Calculated properties

Compound, Functional, Remark, Rate per path of hopping in the easiest direction (25 °C) [s⁻¹], Rate per path of hopping in the easiest direction (100 °C) [s⁻¹], Rate per path of hopping in the easiest direction (250 °C) [s⁻¹], Rate per path of hopping in the easiest direction (400 °C) [s⁻¹]
single Co adatom on Al-substituted Ru(0001) (Al in 1/4 of the top layer), transition-state theory on r²SCAN+rVV10 with PBEsol's prefactor, not checked against measurements; the slab's magnetism may be an artefact; the added element's arrangement is assumed, 23000, 1e+06, 7.5e+07, 8.2e+08
single manganese atom on the (111) face of copper, transition-state theory on RPBE with r²SCAN+rVV10's prefactor, "the same calculation in r2SCAN+rVV10 missed its lab check on barriers; only a scale, as the barrier is under 3 kT", 5.6e+11, 6.9e+11, 8.8e+11, 1e+12